a 3-layer stack of InSe in AbbA CaaC AccA stacking, sites lettered from the bottom, anions in capitals
functional: LDA
remark: not checked against measurements
VBM energy with the top-side vacuum level set to zero: -5.642 eV
E_CBM − E_vac (top side): -4.809 eV

stack of 5 WSe₂ monolayers arranged as AbA BaB AcA CbC BcB, stacking listed bottom to top, anions in uppercase
functional: optB86b-vdW
remark: not checked against measurements
VBM energy with the top-side vacuum level set to zero: -5.087 eV
E_CBM − E_vac (top side): -4.040 eV

a 4-layer stack of WS2 in AbA BcB CbC BcB stacking, sites lettered from the bottom, anions in capitals
functional: r2SCAN+rVV10
remark: not checked against measurements
energy of the valence band top at the Gamma point measured from the vacuum level above: -5.362 eV
layer-projected weight of the valence band maximum (VBM) on layer 1 from the bottom: 9 %
layer-projected weight of the valence band maximum (VBM) on layer 2 from the bottom: 40 %
layer-projected weight of the valence band maximum (VBM) on layer 3 from the bottom: 40 %
layer-projected weight of the valence band maximum (VBM) on layer 4 from the bottom: 11 %
CBM energy at 0.53 of the distance from Γ to K, referenced to the top-surface vacuum level: -4.073 eV

1L-GaS on polar 1L α-In₂Se₃, GaS (2×2) rotated 30° on the four-coordinate face of the polar monolayer (√3×√3), the latter strained to match and polarized toward the interface
functional: r2SCAN+rVV10
remark: not checked against measurements
valence band maximum relative to the vacuum above (at 0.53 of the way from Γ to K in the supercell's folded zone): -5.482 eV
layer-projected weight of the valence band maximum (VBM) on layer 1 from the bottom: 100 %
layer-projected weight of the valence band maximum (VBM) on layer 2 from the bottom: 0.00 %
E_CBM − E_vac (top-side vacuum, Γ of the supercell BZ): -4.379 eV
share of the CBM partial charge density in layer 1 from the bottom: 93 %
share of the CBM partial charge density in layer 2 from the bottom: 7 %